Simulation summary

With r2SCAN meta-GGA, we obtain for tetragonal HfTiZrSn (P4mm) (lattice fixed to that of HfTiNbSn) a computed energy gap of 0.00 eV.
Calculations on monoclinic TaCrIr10 (C2/m) with r2SCAN meta-GGA yield a computed energy gap of 0.00 eV.
With HSE06 hybrid DFT, we obtain for trigonal Sc3Zn2Ge (P-3m1) a computed energy gap of 0.00 eV.
Calculations on tetragonal In5P4Sb (I-4) with evGW0@r²SCAN yield a computed energy gap of 1.11 eV.
With HSE06 hybrid DFT, we obtain for monoclinic Sc2WC2 (C2/c) a computed energy gap of 0.00 eV.
With WC, we obtain for monoclinic Pd6AgAu3Sb2 (Cm) a computed energy gap of 0.00 eV.
Calculations on BaYBS4 (C2/m) (on the lattice of BaBiBS4) with HSE06 hybrid DFT yield a computed energy gap of 2.75 eV.
Calculations on In4BiSb3S4 (P1) with HSE06+D3(BJ) yield a computed energy gap of 1.21 eV.